Calculated properties

Ti$_3$WZn$_2$ in P4/mmm, #123 by HSE12s => electronic DOS in a window of about ±0.4 eV centered on the Fermi energy 0.642 states/eV per atom